With AM05, we obtain for a Ca(Y) center (17-fold site) in Y3Ag3Ga8 (No. 12) (1 in 6) a density of states within about 0.4 eV of the Fermi energy of 0.249 states/eV per atom. With HSE06 hybrid DFT, we obtain for K incorporated on the Ti sublattice in dititanium carbide (I4<sub>1</sub>/amd) (1 in 16) a density of states within about 0.4 eV of the Fermi energy of 0.403 states/eV per atom. With PBE0, we obtain for an Al(Ga) center in BaMnGa3 (No. 123) (1 in 18) (remark: doubtful) a calculated largest gap near EF of 0.337 eV and a calculated gap between the highest occupied and lowest unoccupied levels of 0.337 eV. Calculations on a neutral Ga vacancy in Ti5GaSi2 (I4/mcm) (32-atom cell, from the pure elements) with DFT (PBEsol) yield a defect formation enthalpy ΔHf of 3.8 eV. With HSE06 hybrid DFT, we obtain for a (100)-cut slab of VZnGa2 (about 9 Å thick, with Nb for the outermost V) a density of states within about 0.2 eV of the Fermi energy of 0.379 states/eV per atom, a spin polarization around the Fermi energy of -30.45 % and a largest atomic spin magnetic moment of 1.889 μB. Calculations on the (100) facet of Zr2Ni2Sn (No. 136) (7.0 Å film) with HSE06 hybrid DFT yield a density of states within about 0.2 eV of the Fermi energy of 0.562 states/eV per atom. Calculations on Cs3Na3As2 (R-3m) with r²SCAN-L (remark: doubtful) yield an orientationally averaged effective hole mass (harmonic average) of 1.886 m_0. Calculations on a Ge(C) center in SrMgC2O6 (No. 148) (1 in 8) with HSE06 hybrid DFT yield a calculated largest gap near EF of 5.872 eV and a calculated gap between the highest occupied and lowest unoccupied levels of 5.872 eV.